DFT results

α-alumina, complex formed by Ca replacing Al and Cl replacing O, most stable configuration of each charge state
functional: HSE06
remark: the supercell may bias an open shell's anisotropy; not checked against measurements
slope of defect formation energy vs. (001) biaxial tensile strain, charge state +1, Fermi level at VBM: -540 meV/%
strain derivative of the defect formation energy for uniaxial stress along [100] (tensile strain positive), charge state +1, E_F at the VBM, minimum over defect orientations: -231 meV/%
maximum strain derivative of the defect formation energy over orientations, uniaxial tension along [100], charge state +1, Fermi level at the VBM: -140 meV/%

α-quartz SiO2 [P3221], vacancy of O next to a vacancy of Si, in its lowest form at each charge
functional: HSEsol
remark: the supercell may bias an open shell's anisotropy; depends on the cell's size; not checked against measurements
slope of defect formation energy vs. (001) biaxial tensile strain, charge state -1, Fermi level at VBM: -44 meV/%
strain derivative of the defect formation energy for uniaxial stress along [100] (tensile strain positive), charge state -1, E_F at the VBM, minimum over defect orientations: -71 meV/%
maximum strain derivative of the defect formation energy over orientations, uniaxial tension along [100], charge state -1, Fermi level at the VBM: 65 meV/%

monoclinic gallium oxide, complex formed by Ge replacing Ga and N replacing O, most stable configuration of each charge state
functional: r2SCAN
remark: the supercell may bias an open shell's anisotropy; not checked against measurements
slope of defect formation energy vs. (001) biaxial tensile strain, charge state +1, Fermi level at VBM: -51 meV/%
∂E_form/∂ε for [100] uniaxial loading with free lateral relaxation, tensile strain positive, charge +1, Fermi energy at the VBM: -14 meV/%

m-zirconia, complex formed by Ca replacing Zr and Cl replacing O, most stable configuration of each charge state
functional: DD-r2SCAN
remark: the supercell may bias an open shell's anisotropy; unreliable, as a carrier is only weakly bound; not checked against measurements
slope of defect formation energy vs. (001) biaxial tensile strain, charge state -2, Fermi level at VBM: -445 meV/%
∂E_form/∂ε for [100] uniaxial loading with free lateral relaxation, tensile strain positive, charge -2, Fermi energy at the VBM: -142 meV/%

monoclinic hafnium oxide, complex formed by F replacing O and Lu replacing Hf, most stable configuration of each charge state
functional: r2SCAN
remark: the supercell may bias an open shell's anisotropy; not checked against measurements
slope of defect formation energy vs. (001) biaxial tensile strain, charge state -1, Fermi level at VBM: -113 meV/%
∂E_form/∂ε for [100] uniaxial loading with free lateral relaxation, tensile strain positive, charge -1, Fermi energy at the VBM: -96 meV/%

cubic Y2O3 [Ia-3], Ca on Y's site next to Hf on Y's site, in its lowest form at each charge
functional: DD-r2SCAN
remark: the supercell may bias an open shell's anisotropy; unreliable, as a carrier is only weakly bound; not checked against measurements
lowest (most negative or least positive) strain derivative of the formation energy among defect orientations, (001) biaxial tension, charge state -1, Fermi level at the valence band maximum: 24 meV/%
max. slope of formation energy vs. (001) biaxial tensile strain across orientational variants of the defect, q = -1, E_F = VBM: 34 meV/%
strain derivative of the defect formation energy for uniaxial stress along [110] (tensile strain positive), charge state -1, E_F at the VBM, minimum over defect orientations: -5 meV/%
maximum strain derivative of the defect formation energy over orientations, uniaxial tension along [110], charge state -1, Fermi level at the VBM: 27 meV/%